Computed values

LaNiGeH [P4/nmm] | r2SCAN meta-GGA | resistivity at 300 K 46.2 μΩ cm